DFT results

Calculations on Hf2Te3SeCl4 [Cm] with HSE06+D3 yield a calculated direct band gap of 1.307 eV. Calculations on SnBi2ZrO6 [R3] (+4.5% shear strain between [0001] and [1-100]) with r2SCAN50 yield a calculated direct band gap of 5.444 eV. With DSH, we obtain for Cs₂I₅Sc [P4/mmm] (ε_[001] = -1.5%, uniaxial) a calculated direct band gap of 4.714 eV. Calculations on Na₄O₅U [I4/m] (uniaxial strain ∥ [001]: +2.25%, transverse dimensions constant) with DFT (PBEsol) yield a calculated direct band gap of 2.238 eV. Calculations on FH₆NSi [R3m] (pressurized to 2 GPa) with HSE06+D3 yield a calculated direct band gap of 6.570 eV and a 50th-percentile optical transition energy of 12.08 eV. With DFT-LDA, we obtain for HfS₄Se₂Sn₂ [C2/m] (remark: doubtful: the gap is so narrow that the bands may be crossed or inverted) a calculated direct band gap of 0.341 eV. Calculations on C₈Si₅Ti₃ [P3m1] with r2SCAN meta-GGA yield a calculated direct band gap of 0.927 eV. Calculations on HfO₆SnZn₂ [R3] with DFT-LDA yield a calculated direct band gap of 2.666 eV.